Calculated properties

* clean Ge(001) 2×1, reaction PH3(g) → PH2* + H* (dissociative adsorption; PH2 goes to the Si atom and H to the Ge atom) at the two atoms of one dimer (bare Ge and bare Si), surface supercell of 2.56 nm²: transition-state theory on rev-vdW-DF2//r²SCAN+rVV10 (remark: r2SCAN+rVV10 missed its lab check on barriers) log10 of the rate of crossing the barrier in s⁻¹ (from the gas at 1 Torr, per free site, 300 °C) 3.6, log10 of the rate of crossing the barrier in s⁻¹ (from the gas at 1 Torr, per free site, 400 °C) 3.4, log10 of the rate of crossing the barrier in s⁻¹ (from the gas at 1 Torr, per free site, 500 °C) 3.3, log10 of the rate constant of crossing the barrier in s⁻¹ (from the adsorbed state, 300 °C) 6.1, log10 of the rate constant of crossing the barrier in s⁻¹ (from the adsorbed state, 400 °C) 7.0, log10 of the rate constant of crossing the barrier in s⁻¹ (from the adsorbed state, 500 °C) 7.7
* α-cristobalite SiO₂(101) with 4.9 Q3 silanols (single Si-OH) per nm², reaction O-SiMe3* + H → O-SiMe2* + CH4 (ligand's removal by a hydrogen atom; following O-H* + SiMe3(NMe2) → O-SiMe3* + HNMe2; the grafted Si is bonded to one O of the surface), surface supercell of 1.63 nm²: transition-state theory on ωB97M-V//r²SCAN+rVV10 (remark: not checked against measurements; a lower path may exist) log10 of the rate of crossing the barrier in s⁻¹ (from the gas at 1 Torr, per free site, 100 °C) -13.3, log10 of the rate of crossing the barrier in s⁻¹ (from the gas at 1 Torr, per free site, 200 °C) -9.5, log10 of the rate of crossing the barrier in s⁻¹ (from the gas at 1 Torr, per free site, 300 °C) -7.1, log10 of the rate of crossing the barrier in s⁻¹ (from the gas at 1 Torr, per free site, 400 °C) -5.3
* H-passivated Si(001)-(2×1) with +3.0% biaxial in-plane strain, reaction GeH4(g) + H* → GeH3* + H2(g) (exchange with a surface group; the two bonds swap partners) at a surface Si atom, surface supercell of 2.51 nm²: transition-state theory on HSE06-D3(BJ)//r²SCAN+rVV10 with a CCSD(T) cluster correction (remark: not checked against measurements; a lower path may exist) log10 of the rate of crossing the barrier in s⁻¹ (from the gas at 1 Torr, per free site, 400 °C) -16.7, log10 of the rate of crossing the barrier in s⁻¹ (from the gas at 1 Torr, per free site, 600 °C) -11.9, log10 of the rate of crossing the barrier in s⁻¹ (from the gas at 1 Torr, per free site, 800 °C) -8.8, log10 of the rate of crossing the barrier in s⁻¹ (from the gas at 1 Torr, per free site, 1000 °C) -6.7, log10 of the rate constant of crossing the barrier in s⁻¹ (from the adsorbed state, 400 °C) -9.4, log10 of the rate constant of crossing the barrier in s⁻¹ (from the adsorbed state, 600 °C) -4.3